{"formula": "c-[C(C(C)(CH2))CCHC(CH2)CHCH]* + O* → c-[C(C(C)(CH2))CCC(CH2)CHCH]* + OH* on Ru(10-15)", "xc": "harmonic transition-state theory on RPBE//rev-vdW-DF2", "log10 of the backward rate constant in s⁻¹ (300 °C, per site at unit coverages)": 1.0}
{"formula": "surface reaction Mo(C6H6)(NH3)(ads) → Mo(C6H6)(NH2)(ads) + H(ads) on the Mo/N-terminated (001) plane of β-Mo2N", "xc": "harmonic transition-state theory on rev-vdW-DF2", "remark": "this method missed its lab check on barriers", "log10 of the backward rate constant in s⁻¹ (300 °C, per site at unit coverages)": -0.5}
{"formula": "Al(CH3)3Cl* → Al(CH3)3* + Cl* on Rh(111)", "xc": "harmonic transition-state theory on RPBE//rev-vdW-DF2", "remark": "an earlier saddle may be higher; the saddle is mainly another motion than the bond's breaking; further bonds break past the saddle", "log10 of the backward rate constant in s⁻¹ (300 °C, per site at unit coverages)": 2.8}
{"formula": "Zn(C2H5)2F* fragmentation step giving Zn(C2H5)F* + C2H5* on an Mo(110) slab", "xc": "harmonic transition-state theory on RPBE//rev-vdW-DF2", "remark": "only an estimate, as no saddle converged", "log10 of the backward rate constant in s⁻¹ (300 °C, per site at unit coverages)": 9.4}
{"formula": "dissociation of adsorbed C2 into 2 C adatoms on Ni/Si-terminated NiSi(111)", "xc": "harmonic transition-state theory on RPBE//rev-vdW-DF2", "remark": "the surface itself rearranges", "log10 of the backward rate constant in s⁻¹ (300 °C, per site at unit coverages)": -1.2}
{"formula": "the reaction CCCC* → CCC* + C* on Si-terminated NbSi2(10-12)", "xc": "harmonic transition-state theory on rev-vdW-DF2", "remark": "this method missed its lab check on barriers; the surface itself rearranges; a lower minimum than the products' lies just after the saddle", "log10 of the backward rate constant in s⁻¹ (300 °C, per site at unit coverages)": 3.0}
{"formula": "reaction SiH2Cl2* → SiH2Cl* + Cl* on Co/Si-terminated CoSi(100) precovered with 8.5 Cl per nm²", "case": "A = 1.17 nm²", "xc": "harmonic transition-state theory on optB88-vdW//rev-vdW-DF2", "remark": "the same calculation in rev-vdW-DF2 missed its lab check on clean surfaces' barriers; the surface itself rearranges; the layer rearranges into a higher form than its reference, and a lower one may exist", "log10 of the backward rate constant in s⁻¹ (300 °C, per site at unit coverages)": 0.0}
{"formula": "the reaction TiI4* + SiH3* → TiI3* + SiH3I* on Si-terminated C54-TiSi2(111)", "xc": "harmonic transition-state theory on RPBE//rev-vdW-DF2", "remark": "a pose with a barely broken bond is lower", "log10 of the backward rate constant in s⁻¹ (300 °C, per site at unit coverages)": 4.1}
{"formula": "WF6* + Si* -> WF5* + SiF* step on the Si-terminated tetragonal WSi2(112) slab", "xc": "harmonic transition-state theory on r2SCAN+rVV10//rev-vdW-DF2", "remark": "the same calculation in rev-vdW-DF2 missed its lab check on barriers; the surface itself rearranges; DFT didn't follow the whole path", "log10 of the backward rate constant in s⁻¹ (300 °C, per site at unit coverages)": -4.3}
{"formula": "the reaction chain-C6* → 2 CCC* on Al-terminated θ-CuAl2(001)", "case": "chain-C6: a chain of bare carbon atoms", "xc": "harmonic transition-state theory on RPBE//rev-vdW-DF2", "remark": "the surface itself rearranges; a much lower path may exist", "log10 of the backward rate constant in s⁻¹ (300 °C, per site at unit coverages)": 0.3}
{"formula": "dissociation Al(C2H5)2(acac)* → Al(C2H5)2* + acac* on the Al/Co-terminated CoAl(110) surface", "case": "acac: acetylacetonate", "xc": "harmonic transition-state theory on RPBE//rev-vdW-DF2", "remark": "the program warned about an electronic state; DFT didn't follow the whole path", "log10 of the backward rate constant in s⁻¹ (300 °C, per site at unit coverages)": 6.0, "log10 of the reaction probability per collision from the gas (300 °C)": -21.9}
{"formula": "the reaction CH2OH* → CHOH* + H* on Si-terminated hexagonal MoSi2(10-11)", "xc": "harmonic transition-state theory on r2SCAN+rVV10//rev-vdW-DF2", "remark": "the same calculation in rev-vdW-DF2 missed its lab check on barriers", "log10 of the backward rate constant in s⁻¹ (300 °C, per site at unit coverages)": 4.7}
{"formula": "the reaction SiH3CH2CHCH2* → CH2CHCH2* + SiH3* on Si-terminated IrSi(011) (axes b < a < c)", "xc": "harmonic transition-state theory on optB88-vdW//rev-vdW-DF2", "remark": "the same calculation in rev-vdW-DF2 missed its lab check on barriers; it probably has a faster way to split", "log10 of the backward rate constant in s⁻¹ (300 °C, per site at unit coverages)": -8.8, "log10 of the reaction probability per collision from the gas (300 °C)": -7.6}
{"formula": "loss of one Br atom from adsorbed SiH3Br to the surface, forming SiH3* and Br*, on Si-terminated TaSi2(10-12)", "xc": "harmonic transition-state theory on RPBE//rev-vdW-DF2", "remark": "it probably has a faster way to split", "log10 of the backward rate constant in s⁻¹ (300 °C, per site at unit coverages)": 0.9, "log10 of the reaction probability per collision from the gas (300 °C)": -9.9}
{"formula": "loss of one H atom from adsorbed CNH2 to the surface, forming CNH* and H*, on Al-terminated Al3Ta(110)", "xc": "harmonic transition-state theory on optB88-vdW//rev-vdW-DF2", "remark": "the same calculation in rev-vdW-DF2 missed its lab check on barriers; a lower minimum than the products' lies just after the saddle", "log10 of the backward rate constant in s⁻¹ (300 °C, per site at unit coverages)": 5.0}